Simulation summary

compound  system  functional  Mg height above the topmost atoms of the clean surface [Å]  displacement Δr of Mg from its nominal lattice site [Å]  closest magnesium–nickel contact distance [Å]  q_Bader(Mg) [e]  maximum displacement of the host atoms [Å]
substitutional Mg on the Si site 3.1 Å below the Ni-terminated δ-Ni₂Si(100) surface  cell edges b₀ < a₀ < c₀  rev-vdW-DF2  -3.07  0.03  2.41  1.48  0.17